Ge1 O8 Zr3 in I-42m
functional: a fit to the RPA's screening (on r2SCAN's bands)
inverse range of the screening: 1.49 Å⁻¹

Ti3Si2 in P4/mbm, (221) surface
functional: r²SCAN
surface energy: 2.3 J/m²

HfZr2Ni4Sb4 in I-42m, (101) surface, slab: large
functional: the study of adsorption in HSE06+D4 (starting from r2SCAN's structures)
adsorption energy of C by HSE06+D4: 2.24 eV

yttrium bismuth aluminum oxide Y17Bi6AlO36 in P1, (11-1) surface
functional: r²SCAN
surface energy: 1.0 J/m²